1. scandium aluminate (space group Pm3̄m): LDA calculated smallest direct gap 2.218 eV
2. bismuth oxyselenide (space group I4/mmm), uniaxial [001] strain of +4.5%, laterally clamped: PW91 calculated smallest direct gap 1.442 eV
3. lithium hydroxide (space group P4/nmm), uniaxial strain ∥ [100]: -0.75%: HSE06@PBE calculated smallest direct gap 6.159 eV
4. Be3ZnO3Se (space group Pm), +1.5% uniaxial strain along [100]: HSE06@PBE calculated smallest direct gap 1.202 eV
5. LuScLa₂O₆ (space group Pm), uniaxial strain ∥ [001]: -0.5%: PBE calculated smallest direct gap 3.765 eV
6. InSc₂Y₃N₆ (space group Cm): LDA calculated smallest direct gap 0.862 eV
7. SnSe2, sheet: SCAN calculated smallest direct gap 1.419 eV
8. Ga₂Cu₃ScO₆ (space group C2/m), constrained to the ScCu₃In₂O₆ lattice: HSE03 calculated smallest direct gap 1.973 eV
9. Cd₃MgSe₄ (space group Amm2), uniaxial strain ∥ [100]: +1.5%: HSE06@PBE calculated smallest direct gap 1.642 eV
10. InAl₇N₄P₄ (space group Cm), +3% (010) biaxial strain, out-of-plane dimension fixed: LDA (remark: doubtful: the gap is so narrow that the bands may be crossed or inverted) calculated smallest direct gap 0.073 eV
11. AlInY₂N₄ (space group P3m1): GW (G0W0 from PBE) calculated smallest direct gap 1.837 eV
12. barium chloride (space group P6̄2m), uniaxial [112̄0] strain of -1.5%, laterally clamped: HSE06@PBE calculated smallest direct gap 5.835 eV
13. HfZrS2Se2 (space group Pm), +2.4% uniaxial strain along [010]: HSE06@PBE calculated smallest direct gap 1.475 eV
14. Sc2Se2Te (space group R3m), -0.5% biaxial strain in the (0001) plane: SCAN calculated smallest direct gap 1.241 eV
15. cesium silver antimony chloride double perovskite, +3% (001) biaxial strain, out-of-plane dimension fixed: PBE calculated smallest direct gap 2.361 eV
16. A-type lanthanum(III) oxide, -3% (0001) biaxial strain: PBE0@PBE (remark: doubtful: the step to a band edge, which was taken from another method's bands, may not hold here) calculated smallest direct gap 6.562 eV [experimental value: La2O3 (C-form, Ia-3): optical gap = 5.6 eV (film, onset of strong absorption, UV absorption edge)]